Within HSE06 on r2SCAN+rVV10 geometries, ZrO2 (tetragonal, P42/nmc) with 3.12% of the anions replaced by Se (fully relaxed Zr32O62Se2 supercell) (remark: not checked against measurements; the tetragonal cell is distorted, and is tetragonal only on average) is found to have a highest filled level relative to the polar Pca21 phase's (aligned at the anions) of -0.18 eV and a lowest empty level relative to the polar Pca21 phase's (aligned at the anions) of 0.10 eV. non-polar orthorhombic (Pbcn) ZrO2 with Ba on 6.25% of the cation sites and Ta on 12.5% of the cation sites (stress-free, one quasi-random Zr26Ta4Ba2O64 cell) was studied in HSE06 on r2SCAN+rVV10 geometries (remark: not checked against measurements), where its highest filled level relative to the polar Pca21 phase's (aligned at the anions) equals -0.54 eV and its lowest empty level relative to the polar Pca21 phase's (aligned at the anions) equals 0.10 eV. Within HSE06 on r2SCAN+rVV10 geometries, non-polar orthorhombic (Pbcn) HfO2 with N on 1.56% of the anion sites and F on 1.56% of the anion sites (stress-free, Hf32O62NF cell) (remark: not checked against measurements) is found to have a highest filled level relative to the polar Pca21 phase's (aligned at the anions) of 0.21 eV and a lowest empty level relative to the polar Pca21 phase's (aligned at the anions) of 0.03 eV. Within HSE06 on r2SCAN+rVV10 geometries, HfO2 with the monoclinic P21/c structure and dual cation substitution by Sr (6.25%) and W (6.25%) (fully relaxed, single Hf28Sr2W2O64 SQS) (remark: not checked against measurements) is found to have a highest filled level relative to the polar Pca21 phase's (aligned at the anions) of 0.01 eV and a lowest empty level relative to the polar Pca21 phase's (aligned at the anions) of -0.11 eV. ZrO2 with the monoclinic P21/c structure and dual cation substitution by Ba (6.25%) and Nb (12.5%) (fully relaxed, single Zr26Nb4Ba2O64 SQS) was studied in HSE06 on r2SCAN+rVV10 geometries (remark: not checked against measurements), where its highest filled level relative to the polar Pca21 phase's (aligned at the anions) equals -0.18 eV and its lowest empty level relative to the polar Pca21 phase's (aligned at the anions) equals 0.04 eV. Within HSE06 on r2SCAN+rVV10 geometries, K-doped monoclinic HfO2 (P21/c) with K on 6.25% of cation sites and charge-compensating vacancies on 4.69% of O sites (fully relaxed, single Hf30K2O61 SQS) (remark: not checked against measurements; the polar phase is strongly distorted) is found to have a highest filled level relative to the polar Pca21 phase's (aligned at the anions) of -0.27 eV and a lowest empty level relative to the polar Pca21 phase's (aligned at the anions) of -0.53 eV. Within HSE06 on r2SCAN+rVV10 geometries, HfO2 with the monoclinic P21/c structure and dual cation substitution by Al (12.5%) and W (6.25%) (fully relaxed, single Hf26Al4W2O64 SQS) (remark: not checked against measurements) is found to have a highest filled level relative to the polar Pca21 phase's (aligned at the anions) of 0.09 eV and a lowest empty level relative to the polar Pca21 phase's (aligned at the anions) of 0.26 eV. t-HfO2 (P42/nmc) doped with N and H at 1.56% and 1.56% of the anion positions, respectively (fully relaxed Hf32O62NH supercell) was studied in HSE06 on r2SCAN+rVV10 geometries (remark: not checked against measurements), where its highest filled level relative to the polar Pca21 phase's (aligned at the anions) equals 0.09 eV and its lowest empty level relative to the polar Pca21 phase's (aligned at the anions) equals 0.14 eV. Within HSE06 on r2SCAN+rVV10 geometries, HfO2 with the monoclinic P21/c structure and dual cation substitution by Sc (9.38%) and V (9.38%) (fully relaxed, single Hf26Sc3V3O64 SQS) (remark: not checked against measurements) is found to have a highest filled level relative to the polar Pca21 phase's (aligned at the anions) of 0.06 eV and a lowest empty level relative to the polar Pca21 phase's (aligned at the anions) of 0.28 eV. Sr+Ta co-substituted Hf0.5Zr0.5O2 with the tetragonal P42/nmc structure (cation-site fractions: 6.25% Sr, 12.5% Ta) (fully relaxed, single Hf13Zr13Ta4Sr2O64 SQS) was studied in HSE06 on r2SCAN+rVV10 geometries (remark: not checked against measurements; the tetragonal cell is distorted, and is tetragonal only on average), where its highest filled level relative to the polar Pca21 phase's (aligned at the anions) equals 0.10 eV and its lowest empty level relative to the polar Pca21 phase's (aligned at the anions) equals 0.05 eV. Pbcn-phase Hf0.75Zr0.25O2 with Ge substituting 6.25% of the cations (fully relaxed, single Hf23Zr7Ge2O64 SQS) was studied in HSE06 on r2SCAN+rVV10 geometries (remark: not checked against measurements), where its highest filled level relative to the polar Pca21 phase's (aligned at the anions) equals -0.34 eV and its lowest empty level relative to the polar Pca21 phase's (aligned at the anions) equals -0.07 eV. monoclinic (P21/c) ZrO2 with Ta on 6.25% of the cation sites and N on 3.12% of the anion sites (stress-free, one quasi-random Zr30Ta2O62N2 cell) was studied in HSE06 on r2SCAN+rVV10 geometries (remark: not checked against measurements), where its highest filled level relative to the polar Pca21 phase's (aligned at the anions) equals -0.04 eV and its lowest empty level relative to the polar Pca21 phase's (aligned at the anions) equals -0.18 eV. Within HSE06 on r2SCAN+rVV10 geometries, tetragonal P42/nmc ZrO2 co-doped with Al on 3.12% of cation sites and Cl on 1.56% of anion sites (fully relaxed, single Zr31AlO63Cl SQS) (remark: not checked against measurements) is found to have a highest filled level relative to the polar Pca21 phase's (aligned at the anions) of -0.02 eV and a lowest empty level relative to the polar Pca21 phase's (aligned at the anions) of 0.03 eV. antipolar o-Hf0.5Zr0.5O2 (Pbca) with 6.25% of cation sites occupied by Ge and 6.25% by Ce (fully relaxed, single Hf14Zr14Ge2Ce2O64 SQS) was studied in HSE06 on r2SCAN+rVV10 geometries (remark: not checked against measurements), where its highest filled level relative to the polar Pca21 phase's (aligned at the anions) equals 0.15 eV and its lowest empty level relative to the polar Pca21 phase's (aligned at the anions) equals -0.01 eV.